With DFT-HSE06, we obtain for rhombohedral ordered Ba0.5Sr0.5S0.5Te0.5 [R3m, no. 160] a Debye temperature ΘD from the average sound velocity of 227.6 K.
Calculations on orthorhombic BaAuZn [Cmcm, no. 63] with PET-OMAD-S (machine-learned potential) yield a Debye temperature ΘD from the average sound velocity of 149.4 K.